Crystal	Symmetry	Theory	Mean interband ε2 from 800 to 2500 nm
monoclinic CuP₃W₂	C2/m	r²SCAN	39
tetragonal Ga₄Ir₃La₂Ni	P4̄m2	r²SCAN	39
Mn3Ir	P4/mmm	r²SCAN	26
Ba3Ge2Bi3	C2/m	r2SCAN+rVV10	22
hexagonal Nb₃S₆Sb₂	P6₃/mcm	r²SCAN	6.8
tetragonal GePt₉Y₂	P4/mmm	r²SCAN	34
YScP2	R-3m	r²SCAN	7.0
tetragonal Nb₈PdSb₄Si₂	I4̄2m	r²SCAN	29